Simulation summary

ScPd4Ga (space group C2/m) was studied in DFT (r2SCAN), where its color coordinate L* equals 77, its a* value equals 0.00, its b* coordinate in CIELAB colour space equals 4 and its metric chroma C*_ab equals 4.
Within DFT (r2SCAN), Sr2Ir3AgSb4 (space group P-4m2) is found to have a color coordinate L* of 70, an a* value of 4, a b* coordinate in CIELAB colour space of 8 and a metric chroma C*_ab of 9.
Within DFT (r2SCAN), MgRuIrSb (space group F-43m) is found to have a color coordinate L* of 76, an a* value of -5, a b* coordinate in CIELAB colour space of 7 and a metric chroma C*_ab of 9.
Sc6AlAs2 (space group P-62m) was studied in DFT (r2SCAN), where its color coordinate L* equals 73, its a* value equals 4, its b* coordinate in CIELAB colour space equals 11 and its metric chroma C*_ab equals 12.
LaNi4Al (space group Cmmm) was studied in DFT (r2SCAN), where its color coordinate L* equals 82, its a* value equals 0.00, its b* coordinate in CIELAB colour space equals 5 and its metric chroma C*_ab equals 5.
Ir4Zn (space group I4/m) was studied in DFT (r2SCAN), where its color coordinate L* equals 87, its a* value equals 0.00, its b* coordinate in CIELAB colour space equals -1 and its metric chroma C*_ab equals 2.
Sc6Zn2Al (space group Immm) was studied in DFT (r2SCAN), where its color coordinate L* equals 79, its a* value equals -1, its b* coordinate in CIELAB colour space equals 4 and its metric chroma C*_ab equals 4.
Within DFT (r2SCAN), BaNiAgP (space group P4/nmm) is found to have a color coordinate L* of 73, an a* value of -4, a b* coordinate in CIELAB colour space of 3 and a metric chroma C*_ab of 5.
Within DFT (r2SCAN), Mg2Au9Zn (space group P4/mmm) is found to have a color coordinate L* of 82, an a* value of 9, a b* coordinate in CIELAB colour space of 8 and a metric chroma C*_ab of 12.
Within DFT (r2SCAN), NaPbTi2O6 (space group C2/c) is found to have a color coordinate L* of 47, an a* value of -4, a b* coordinate in CIELAB colour space of -4 and a metric chroma C*_ab of 6.
Within DFT (r2SCAN), VRh6Pt (space group P4/mmm) is found to have a color coordinate L* of 91, an a* value of 0.00, a b* coordinate in CIELAB colour space of 2 and a metric chroma C*_ab of 2.
Within DFT (r2SCAN), Ti3Ga2Al3 (space group Pmmm) is found to have a color coordinate L* of 77, an a* value of 0.00, a b* coordinate in CIELAB colour space of 3 and a metric chroma C*_ab of 3.
Within DFT (r2SCAN), CaMn2C2 (space group Fddd) is found to have a color coordinate L* of 70, an a* value of 3, a b* coordinate in CIELAB colour space of 4 and a metric chroma C*_ab of 5.
Within DFT (r2SCAN), Sr2IrZn3Ga4 (space group P-4m2) is found to have a color coordinate L* of 81, an a* value of 5, a b* coordinate in CIELAB colour space of 9 and a metric chroma C*_ab of 10.
SrCu2 (space group C2/m) was studied in DFT (r2SCAN), where its color coordinate L* equals 80, its a* value equals 2, its b* coordinate in CIELAB colour space equals 7 and its metric chroma C*_ab equals 7.
Within DFT (r2SCAN), ordered MgGa3.75Al0.25 (space group P4/mmm) is found to have a color coordinate L* of 96, an a* value of 0.00, a b* coordinate in CIELAB colour space of 0.00 and a metric chroma C*_ab of 0.00.
Ba2Ga5Ge3 (space group Ibam) was studied in DFT (r2SCAN), where its color coordinate L* equals 79, its a* value equals -1, its b* coordinate in CIELAB colour space equals -4 and its metric chroma C*_ab equals 4.
Within DFT (r2SCAN), YGe3 (space group Cmcm) is found to have a color coordinate L* of 84, an a* value of 0.00, a b* coordinate in CIELAB colour space of 6 and a metric chroma C*_ab of 6.
Within r2SCAN+rVV10, NiCoSe4 (space group P2/m) is found to have a color coordinate L* of 79, an a* value of -1, a b* coordinate in CIELAB colour space of 3 and a metric chroma C*_ab of 3.
Au8GaGe2 (space group P2/m) was studied in DFT (r2SCAN), where its color coordinate L* equals 88, its a* value equals 0.00, its b* coordinate in CIELAB colour space equals 6 and its metric chroma C*_ab equals 6.
Nb2Ge (space group Pnma) was studied in DFT (r2SCAN), where its color coordinate L* equals 79, its a* value equals 1, its b* coordinate in CIELAB colour space equals 4 and its metric chroma C*_ab equals 4.
Within DFT (r2SCAN), La2NiGa7 (space group P-4m2) is found to have a color coordinate L* of 82, an a* value of 1, a b* coordinate in CIELAB colour space of 4 and a metric chroma C*_ab of 4.
Within DFT (r2SCAN), CuAu3Ge (space group P21/m) is found to have a color coordinate L* of 85, an a* value of 1, a b* coordinate in CIELAB colour space of 3 and a metric chroma C*_ab of 3.
Within DFT (r2SCAN), Ho3Ni6Ga2 (space group Im-3m) is found to have a color coordinate L* of 85, an a* value of -2, a b* coordinate in CIELAB colour space of 12 and a metric chroma C*_ab of 12.